First-principles data

α-cristobalite SiO2(101) with 4.9 single silanols per nm², band of the symmetric C-H stretch of CH3 bonded to O (3 modes per cell) at the reacting site before the step O-Hf(OMe)3* + H2O → O-Hf(OH)(OMe)2* + MeOH (earlier: Hf(OMe)4 monomer binds at O-H and loses OMe as MeOH), 1.6 nm² cell / GGA-PBEsol / average interatomic distance in the bonds that stretch 1.106 Å